{"formula": "porous organosilicate glass (SiCOH) with a CH3:Si ratio of 2:3 (Si27C18O45H54 model)", "case": "reaction Si-O + H2O → Si-OH + H-O of one molecule with one Si-O bond, minimum encountered when sampling such bonds", "xc": "PBE0-D3(BJ) on r2SCAN+rVV10 geometries", "remark": "the same calculation in r2SCAN+rVV10 missed its lab check on reaction energies; the glass is a bond-switching model", "energy of reaction from the separated gas molecule and glass, negative when energetically favored [eV]": -0.33}
{"formula": "AlN(0001) with a mixed 3:1 NH2:NH3 termination, one group on every top Al atom", "case": "trichloro(cyclopentadienyl)hafnium adsorbed, in-plane cell area 1.00 nm², pressure of the gas 10 Pa", "xc": "transition-state theory on rev-vdW-DF2//r2SCAN+rVV10", "remark": "not checked against measurements; the polar slab has an unscreened field", "log10 of the fractional coverage of physisorbed or chemisorbed intact molecules in equilibrium with the gas at 250 °C, not counting reactions": -9.1}
{"formula": "cubic diamond (C)", "case": "point defect H(i), charge-state-specific ground-state geometry", "xc": "DFT-HSE06", "algebraically smallest eigenvalue of P_ij, the elastic dipole tensor, in the -1 charge state with E_F at the valence-band edge (positive if the crystal expands) [eV]": 2.5, "middle eigenvalue of the elastic dipole tensor, charge state -1, E_F at the valence band maximum (positive for lattice expansion) [eV]": 2.5, "elastic dipole tensor, max. principal value (q = -1, E_F at VBM, > 0 for expansion) [eV]": 42.1}
{"formula": "Nb", "sg": "Im-3m", "case": "N hopping between interstitial positions", "xc": "r2SCAN+rVV10 + harmonic transition-state theory on rescaled r2SCAN geometries and vibrations", "remark": "the same calculation in r2SCAN missed its lab check on diffusivities", "log10 of the diffusion coefficient in m²/s at 100 °C": -26.6, "log10 of the diffusion coefficient in m²/s at 400 °C": -17.7, "log10 of the diffusion coefficient in m²/s at 800 °C": -13.6, "activation energy for diffusion from the Arrhenius slope at 400 °C [eV]": 1.48, "log₁₀ of the diffusivity prefactor in m²/s at 400 °C": -6.6}
{"formula": "gas-phase reaction Ti(NEt2)4 → Ti(NHEt)(NEt2)3 + C2H4", "xc": "transition-state theory on r2SCAN-D4//PBE0-D3(BJ)", "remark": "not checked against measurements", "common logarithm of the unimolecular rate coefficient in the high-pressure limit (s⁻¹), 200 °C": -14.9, "common logarithm of the unimolecular rate coefficient in the high-pressure limit (s⁻¹), 300 °C": -10.0, "common logarithm of the unimolecular rate coefficient in the high-pressure limit (s⁻¹), 400 °C": -6.5}
{"formula": "gas-phase dissociative ionization e⁻ + PhEt → C8H9 (SMILES C[CH]c1ccccc1) + H⁺ + 2 e⁻", "case": "parent molecule: ethylbenzene", "xc": "PBE0-D3(BJ)//ωB97X-D3(BJ)", "thermodynamic threshold energy at 0 K [eV]": 17.15}
{"formula": "Si–Si bond scission by OH⁻ in water for the silicon model cluster Si(OH)F2–SiH3", "case": "plus 3 explicit H2O, etchant conc. 1 M, proceeding associatively on a path other than the lowest found", "xc": "LC-ωPBE-D3(BJ)/SMD//B3LYP-D4", "remark": "this method missed its lab check", "Δ‡G at 25 °C (greatest increase from the reactants or any preceding local minimum) [kJ mol⁻¹]": 66.2}
{"formula": "L10 PtZn", "xc": "RPBE", "remark": "not checked against measurements", "ħ²ω_p² (Drude, E ∥ a) [eV²]": 42.1, "squared Drude plasma frequency (ħω_p)² along c [eV²]": 71.1}
{"formula": "amorphous Si3N4 surface with 4.3 NH2 nm⁻² and 4.3 NH nm⁻²", "case": "reaction N-[C2H6ClSi]* + MoO2Cl2 → N-MoOCl2(O[C2H6ClSi])* at a full inhibitor layer of dichlorodimethylsilane (bound by SiMe2Cl2 + H* → SiC2H6Cl* + HCl; 2.6 per nm²), A = 1.16 nm² per cell", "xc": "r2SCAN+rVV10", "remark": "an unconfirmed saddle; one patch of a glass that a learned potential made; the slab has a lower form", "interatomic distance between the reacting silicon and oxygen atoms at the transition state [Å]": 1.73, "interatomic distance between the reacting molybdenum and nitrogen atoms at the transition state [Å]": 2.17, "interatomic distance between the reacting silicon and nitrogen atoms at the transition state [Å]": 2.17}
{"formula": "gaseous Cu(acac)(N2)", "case": "name: (acetylacetonato)(dinitrogen)copper", "xc": "B2GP-PLYP-D3(BJ)//ωB97X-D3(BJ)", "remark": "not checked against measurements", "IP_vert [eV]": 8.30, "adiabatic IP [eV]": 7.93}
{"formula": "aqueous cleavage of the Si-H bond of SiH(SiH3)2-H (a cluster model of silicon) by acid hydrolysis with H3O⁺", "case": "3 additional explicit water molecules, 1 M etchant, direct pathway without adduct formation", "xc": "DLPNO-CCSD(T)/CBS//B3LYP-D4 plus ωB97M-V/SMD solvation", "remark": "this method missed its lab check; probably too high, as the hydronium must stay beside the bond", "relative Gibbs energy of the pre-reactive complex (25 °C, separated reactants as zero) [kJ mol⁻¹]": 36.1, "free energy change at 25 °C from the separate reactants to the transition state for Si-O bond making, Si-H bond breaking and 2 H transfers [kJ mol⁻¹]": 150.4, "ΔG_PC relative to isolated reactants (T = 25 °C) [kJ mol⁻¹]": 4.1}
{"formula": "isolated iridium adatom at an A step on Ir(111)", "xc": "transition-state theory on PBEsol with r2SCAN+rVV10's prefactor", "remark": "the same calculation in r2SCAN+rVV10 missed its lab check on barriers; the prefactor is assumed, and may be tenfold off", "step-down rate per path via exchange with a step-edge atom at 25 °C [s⁻¹]": 46000, "step-down rate per path via exchange with a step-edge atom at 100 °C [s⁻¹]": 1.6e+06, "step-down rate per path via exchange with a step-edge atom at 250 °C [s⁻¹]": 9.8e+07, "step-down rate per path via exchange with a step-edge atom at 400 °C [s⁻¹]": 9.5e+08}
{"formula": "amorphous Ga-Zn-O with Ga:Zn = 1:2", "case": "O atom (bonded to 2 Ga and 2 Zn; 3.14 Å from the defect) at an O vacancy (charge 0; the missing O was bonded to 2 Ga and 1 Zn; nearest metals Ga at 1.5 Å, Ga at 1.6 Å, Zn at 2.0 Å, Zn at 2.7 Å and Zn at 3.6 Å)", "xc": "DFT-r2SCAN", "remark": "such values missed their lab check; a learned potential made the glass; the sign means little, as η is near 1", "¹⁷O quadrupolar coupling constant C_Q [MHz]": -1.52, "quadrupole asymmetry parameter η": 0.92}
{"formula": "H3PO4-aided reaction of Si(NHSiH3)2(OH)-NHSiH3 (SiN cluster model) with liquid water to break the Si-N bond", "case": "plus 3 explicit H2O, etchant conc. 1 M, proceeding associatively on a path other than the lowest found", "xc": "ωB97M-V/SMD//B3LYP-D4", "remark": "this method missed its lab check; ωB97M-V's Si-N barriers are far below those from measured etch rates", "Δ‡G at 25 °C (greatest increase from the reactants or any preceding local minimum) [kJ mol⁻¹]": 63.9}
{"formula": "polar orthorhombic (Pca21) HfO2 with Al on 6.25% of the cation sites and compensating vacancies on 1.56% of the O sites", "case": "(001) film, 0% epitaxial strain, one Hf30Al2O63 SQS supercell", "xc": "DFT (LDA)", "remark": "not checked against measurements", "a-axis lattice parameter [Å]": 5.167, "b-axis length [Å]": 4.959, "lattice constant c [Å]": 4.987}
{"formula": "GaP", "sg": "F-43m", "case": "substitutional Tl on the Ga site at the (111) intrinsic stacking fault, in the q = 0 charge state", "xc": "r2SCAN (VASP)", "remark": "not checked against measurements; no larger than its uncertainty", "change in the fault energy per 1% of sites (of the Ga sites, estimated for a dilute random solution) [mJ/m²]": -0.2}
{"formula": "Al(NEt2)3 adsorbed on α-cristobalite SiO2(101) with 4.9 single silanols per nm²", "case": "coverage 0.61 per nm², reacted: AlC12H31N3 (with H from the surface, on O)", "xc": "HSE06-D3//r2SCAN+rVV10", "remark": "the same calculation in r2SCAN+rVV10 missed its lab check; counts from the monomer, though the vapour can be largely dimers; other products may be lower", "reactive adsorption energy relative to the gas-phase molecule (negative = exothermic) [eV]": -3.30}
{"formula": "gas-phase reaction Si(vinyl)(OMe)3 → Si(OMe)3 + vinyl", "xc": "PBE0-D3(BJ)", "remark": "not checked against measurements", "DH_298 (bond dissociation enthalpy) [kJ mol⁻¹]": 420.5, "reaction entropy at 298 K and 1 bar [J/(mol K)]": 183}
{"formula": "MgO", "sg": "Fm-3m", "case": "P on O's site", "xc": "DD-RSH-CAM", "remark": "an unsure finite-size correction; the host's gap may be too wide; this method missed its lab check", "ε(+5/+3) − E_v [eV]": 3.19, "E_c − ε(+5/+3) [eV]": 5.34}
{"formula": "clean NiSi(010) slab (Miller indices referred to the Pnma cell with b shortest)", "case": "surface Ni atom (bonded to H and 5 Si, and to Si of the adsorbate; 0.2 Å above the adsorbate-free surface's top heavy atom) beside intact adsorbed SiH3(NiPr2), surface coverage 0.89 nm⁻²", "xc": "PBEsol ΔSCF on r2SCAN+rVV10 geometries", "remark": "its lab check passed, but had no case like this; the thin slab distorts; the surface is metastable, as it has a lower form", "XPS chemical shift of Ni 2p3/2 from the substrate component [eV]": -0.43}
{"formula": "P_Al at the (112)[1-10] symmetric tilt grain boundary in θ-CuAl2", "case": "A = 0.83 nm² per solute", "xc": "DFT-PBEsol", "remark": "not checked against measurements; the fracture surfaces are metastable", "Rice-Wang embrittlement energy per solute atom, signed negative for embrittlers and positive for cohesion enhancers, solute at its lowest-energy site on either fracture surface [eV]": -1.24}
{"formula": "perovskite PbTiO3", "case": "(001) film at +2% biaxial strain, space group Amm2", "xc": "HSE06 on r2SCAN+rVV10 geometries", "remark": "not checked against measurements", "computed band gap E_g [eV]": 3.28}
{"formula": "gaseous SiF4(NMe3)", "case": "name: tetrafluoro(trimethylamine)silicon", "xc": "binary-encounter-Bethe (BEB) theory on Hartree-Fock orbitals with an ωB97M-V threshold", "remark": "not checked against measurements", "peak electron-impact TICS [Å²]": 15.0, "peak position of the electron-impact ionization cross section [eV]": 98}
{"formula": "gas-phase dissociation SiMe(vinyl)⁻ → SiMe + C2H3⁻", "xc": "ωB97M-V//ωB97X-D3(BJ)", "remark": "not checked against measurements", "dissociation energy D_0 [eV]": 3.63}
{"formula": "ligand redistribution MoOF4(g) + AlH3(g) → MoH(O)F3(g) + AlH2F(g)", "xc": "ωB97X-D3(BJ)", "entropy of reaction at 298 K and 1 bar [J/(mol K)]": 28.8, "change in zero-point energy on reaction [kJ mol⁻¹]": 5.6}
{"formula": "amorphous Al2O3 on amorphous InGaZnO4", "case": "added F atom (bonded to 1 Al at 1.73 Å and 1 In at 2.30 Å with an angle of 117°; 2.3 Å into the amorphous Al2O3 from the interface) at an O vacancy with added F (charge +1; 2.3 Å into the amorphous Al2O3 from the interface) in a stack", "xc": "DFT-HSE06", "remark": "one small model of the interface", "IAO atomic charge of fluorine in the electronic ground state [e]": -0.52}
{"formula": "amorphous phase of In-Ga-Zn-O with 2:3:1 cation stoichiometry", "case": "Ga atom (with a share of the trapped electrons; neighbours O at 1.85, 1.91 and 1.95 Å; nearest metal In at 2.75 Å; 1.55 Å from the defect) at an O vacancy (charge 0; the missing O was bonded to 2 In, 1 Ga and 1 Zn; nearest metals Ga at 1.6 Å, In at 1.7 Å, Zn at 2.1 Å, In at 2.5 Å and In at 3.5 Å)", "xc": "DFT-r2SCAN", "remark": "a learned potential made the glass", "s-electron gain inside the atomic sphere vs. the same atom with no defect": 0.09}
{"formula": "Si–N bond cleavage by HF together with H3O⁺ in the silicon nitride cluster model Si(NHSiH3)2F-NHSiH3 in aqueous solution", "case": "associative route in 1 M pre-associated etchant with 3 extra explicit solvent waters", "xc": "PBE0-D3(BJ)/SMD//B3LYP-D4", "remark": "this method missed its lab check", "ΔG_PC relative to isolated reactants (T = 25 °C) [kJ mol⁻¹]": -65.2}
{"formula": "alpha-Al2O3", "case": "point defect Ta(Al), growth conditions chosen to minimise the dopant's formation energy, chemical potentials of -0.03 eV (Ta) and -1.7 eV (Al) referenced to the elements", "xc": "r2SCAN with HSE06 band edges", "remark": "an unsure finite-size correction; not checked against measurements", "formation energy E_f of the defect with charge -4 for a Fermi level at the top of the valence band [eV]": 35.56}
{"formula": "NbSi2(10-12)-Si surface carrying an atomic Br adlayer", "case": "in-plane cell area 1.53 nm²", "xc": "optB88-vdW//rev-vdW-DF2", "remark": "not checked against measurements; the surface itself rearranges; at best metastable in rev-vdW-DF2; may be far too high, as forms that rebuild the surface were set aside", "mean energy of formation per adsorbate from Br2(g) at 11.1 per nm² [eV]": -1.25, "mean energy of formation per adsorbate from Br2(g) at 11.7 per nm² [eV]": -1.10}
{"formula": "amorphous In-Ga-Zn oxide (In:Ga:Zn = 1:1:4)", "case": "Zn atom (bonded to 4 O; 3.24 Å from the defect) at an O vacancy holding one H (charge +1; as H on metal; the missing O was bonded to 1 Ga and 2 Zn; nearest metals Ga at 1.7 Å, Zn at 1.9 Å, Zn at 2.9 Å, Ga at 3.4 Å and Zn at 3.4 Å)", "xc": "DFT-r2SCAN", "remark": "not checked against measurements; a learned potential made the glass; without the cell's charged background, about 0.2 eV higher per unit of positive charge; with the core hole its sign may differ", "initial-state Zn 1s core-level binding energy shift relative to the Zn average in the defect-free film [eV]": 0.20, "initial-state Zn 1s core-level binding energy shift relative to the same atom in the defect-free structure [eV]": -0.01}
{"formula": "Ru(PF3)4⁺ formation from gas-phase RuH(PF3)4 (e⁻ + RuH(PF3)4 → Ru(PF3)4⁺ + H + 2e⁻)", "xc": "PBE0-D3(BJ)//ωB97X-D3(BJ)", "remark": "not checked against measurements", "thermodynamic threshold energy at 0 K [eV]": 10.16}